{"compound": "c-Si", "system": "vacancy–lithium defect pair (v_Si–Li_i), charge state +1, S = 1, approximately C_3v symmetry", "method": "PBEsol on HSE06 geometries", "integrated spin density summed over all Li sites [electrons]": 0.22, "integrated spin density summed over all Si sites [electrons]": 1.78}